FeRhAl2 intermetallic (space group P4/mmm) by r2SCAN => heat of formation -0.7 eV atom⁻¹
YNi2Au3 intermetallic (space group P-3m1) by r2SCAN => heat of formation -0.3 eV atom⁻¹
GeTeS4 (space group Pbca) by r2SCAN+rVV10 => heat of formation -0.2 eV atom⁻¹
gadolinium bismuth oxide (GdBi3O6) (space group P-1) by r2SCAN+rVV10 => heat of formation -1.9 eV atom⁻¹
niobium manganese aluminum silicide (NbMn6Al6Si8) (space group I4mm) by r2SCAN => heat of formation -0.3 eV atom⁻¹
AgMnSbO4F2 (space group P21/c) by r2SCAN+U+rVV10 => heat of formation -1.7 eV atom⁻¹
MoNi4P (space group P21/m) by r2SCAN => heat of formation -0.3 eV atom⁻¹
hafnium silicide (Hf3Si5) (space group Fdd2) by r2SCAN => heat of formation -0.5 eV atom⁻¹
ordered Ba0.6Ca0.4O (space group C2/m) by r2SCAN => heat of formation -2.9 eV atom⁻¹
zinc-blende MnN by PBEsol => heat of formation -0.4 eV atom⁻¹
niobium nitride (Nb5N4) (space group P321) by r2SCAN => heat of formation -1.2 eV atom⁻¹
Na4Mn2Sc3RhO10 (space group P3m1) by r2SCAN => heat of formation -2.5 eV atom⁻¹
tungsten germanide (W2Ge) (space group P4/nmm) by r2SCAN => heat of formation 0.1 eV atom⁻¹
zinc nickel zirconium oxide (ZnNiZrO5) (space group P2/c) by r2SCAN+U => heat of formation -2.0 eV atom⁻¹
La2SiN2S2 (space group P-1) by r2SCAN+rVV10 => heat of formation -2.0 eV atom⁻¹
ZrOSe (space group P2_13) by r2SCAN+rVV10 => heat of formation -2.7 eV atom⁻¹
lanthanum cobalt titanium sulfide (La2CoTiS5) (space group Pnma) by r2SCAN+rVV10 => heat of formation -1.9 eV atom⁻¹
Ca7Ni13 intermetallic (space group Cmcm) by r2SCAN => heat of formation -0.1 eV atom⁻¹
Pd2Hg3 intermetallic (space group P4/nmm) by r2SCAN+rVV10 => heat of formation -0.1 eV atom⁻¹
MgHfZn2 intermetallic (space group Pmm2) by r2SCAN => heat of formation -0.2 eV atom⁻¹
strontium gold tin fluoride (SrAuSnF7) (space group P1) by r2SCAN => heat of formation -2.8 eV atom⁻¹
V2O2(AsO4) (space group P2_12_12_1) by r2SCAN+U => heat of formation -2.1 eV atom⁻¹
zirconium vanadium oxide (ZrV2O5) (space group P2_1/c) by r2SCAN+U => heat of formation -3.0 eV atom⁻¹
magnesium titanium oxide (Mg3Ti4O8) (space group Immm) by r2SCAN+U => heat of formation -2.9 eV atom⁻¹